Calculated properties

Calculations on the (100) surface of CaRu2C2 (I4/mmm) (5.7 Å film) with HSE06 yield an electron work function of 4.40 eV.
Calculations on the (10-10) surface of trigonal V<sub>4</sub>Au<sub>2</sub>CN (P-3m1) (film 7.6 angstroms in thickness) with HSE06 yield an electron work function of 3.38 eV.
Calculations on the (110) surface of LaAgZn2 (Fm-3m) (12.1 Å film) with HISS yield an electron work function of 3.18 eV.
Calculations on the (010) surface of monoclinic NbVC (C2/m) (film 6.0 angstroms in thickness) with GGA-PBEsol yield an electron work function of 3.48 eV.
Calculations on the (001) surface of monoclinic AgInSn<sub>3</sub> (C2/m) (film 5.8 angstroms in thickness) with HISS (remark: doubtful) yield an electron work function of 4.35 eV.
With LDA, we obtain for a thin film exposing the (11-20) face of Au<sub>2</sub>InSn (~8 Å thick, indexed on the ordered crystal's axes, outermost In replaced by Ag) an electron work function of 4.71 eV.
With GGA-PBEsol, we obtain for a (10-10) film of MgIr2Sn2 (about 12 Å thick (on the ordered crystal's own axes), with Pt for the outermost Ir) an electron work function of 4.68 eV.
With HISS+SOC, we obtain for a nanosheet of monoclinic WReS<sub>3</sub>Se (Cm) (number of layers: 2) (remark: doubtful) an electron work function of 4.27 eV.
Calculations on the (10-10) surface of trigonal Y<sub>3</sub>AsS<sub>2</sub> (P-3m1) (film 6.8 angstroms in thickness) with r²SCAN+rVV10 (remark: doubtful) yield an electron work function of 3.56 eV.
With r²SCAN, we obtain for the (100) surface of CuSnSbSe3 (P21/m) (8.1 Å film) an electron work function of 4.64 eV.
Calculations on a thin film exposing the (100) face of Mg<sub>2</sub>ScSn<sub>3</sub> (~9 Å slab cut parallel to the {110} planes of the tetragonal parent structure) with HISS yield an electron work function of 3.93 eV.
Calculations on the (110) surface of cubic Ca<sub>2</sub>AgIn (Fm-3m) (film 10.5 angstroms in thickness) with r²SCAN yield an electron work function of 3.18 eV.
With GGA-PBEsol, we obtain for the (001) surface of cubic MoCr (Fd-3m) (film 12.0 angstroms in thickness) (remark: doubtful) an electron work function of 3.89 eV.
Calculations on a thin film exposing the (100) face of Y<sub>4</sub>ScSb<sub>5</sub> (~14 Å thick ({310} of the parent cubic lattice), outermost Y replaced by Lu) with GGA-PBEsol yield an electron work function of 4.32 eV.
Calculations on the (110) surface of tetragonal VGeO<sub>4</sub> (I4<sub>1</sub>md) (film 4.4 angstroms in thickness) with WC yield an electron work function of 5.27 eV.
Calculations on the (11-20) surface of trigonal InGaTe (P3m1) (film 10.4 angstroms in thickness) with WC+SOC yield an electron work function of 3.99 eV.
With GGA-PBEsol, we obtain for the (110) surface of tetragonal SrCa<sub>2</sub>Zn<sub>3</sub> (P4/mmm) (film 10.4 angstroms in thickness) an electron work function of 3.02 eV.
With AM05, we obtain for the (010) surface of monoclinic MgRh<sub>2</sub>Zn<sub>3</sub> (P2<sub>1</sub>/m) (film 8.1 angstroms in thickness) an electron work function of 3.77 eV.
With HSE06, we obtain for a thin film exposing the (111) face of vanadium (roughly 8 Å in thickness, outermost V sites occupied by Ta) an electron work function of 3.10 eV.
With HISS+SOC, we obtain for the (11-20) surface of hexagonal SrZnGa (P6<sub>3</sub>/mmc) (film 4.5 angstroms in thickness) (remark: doubtful) an electron work function of 3.13 eV.
Calculations on a thin film exposing the (110) face of Sr<sub>3</sub>MgIn<sub>2</sub> (roughly 9 Å in thickness, outermost In sites occupied by Al) with GGA-PBEsol yield an electron work function of 3.11 eV.
Calculations on the (010) surface of TiAl (Pmma) (13.5 Å film) with mBEEF yield an electron work function of 4.13 eV.
Calculations on a thin film exposing the (001) face of TaNb<sub>2</sub> (roughly 10 Å in thickness, outermost Nb sites occupied by Ni) with LDA yield an electron work function of 4.95 eV.
Calculations on the (100) surface of tetragonal BaPt<sub>2</sub>Zn<sub>4</sub> (P4<sub>2</sub>/mnm) (film 7.9 angstroms in thickness) with GGA-PBEsol yield an electron work function of 3.94 eV.
Calculations on the (001) surface of tetragonal NpS<sub>2</sub> (P4/nmm) (film 14.9 angstroms in thickness) with r²SCAN yield an electron work function of 4.92 eV.
Calculations on a thin film exposing the (010) face of IrGa<sub>2</sub>O<sub>6</sub> (roughly 10 angstroms thick, using the ordered phase's crystallographic axes) with GGA-PBEsol yield an electron work function of 6.65 eV.
Calculations on the (100) surface of tetragonal Y<sub>5</sub>Bi<sub>4</sub>Se (I4/m) (film 19.4 angstroms in thickness) with r²SCAN+D3(BJ)-ATM+SOC yield an electron work function of 3.48 eV.
Calculations on the (100) surface of tetragonal CoCu<sub>5</sub>Al (I4mm) (film 6.5 angstroms in thickness) with r²SCAN yield an electron work function of 4.29 eV.
Calculations on the (110) surface of tetragonal FePt<sub>5</sub>Zn<sub>4</sub> (P4/mmm) (film 6.0 angstroms in thickness) with GGA-PBEsol yield an electron work function of 4.94 eV.
With HSE06, we obtain for the (010) surface of monoclinic La<sub>2</sub>AlSi (P2<sub>1</sub>/m) (film 12.2 angstroms in thickness) an electron work function of 2.94 eV.
With r²SCAN, we obtain for the (001) surface of lacunar spinel Ti<sub>4</sub>GaS<sub>8</sub> (film 4.9 angstroms in thickness) an electron work function of 4.69 eV.
Calculations on the (110) surface of cubic TiFeIrGa (F-43m) (film 4.2 angstroms in thickness) with HSE06 (remark: doubtful: this k-mesh is coarse for a metal) yield an electron work function of 4.41 eV.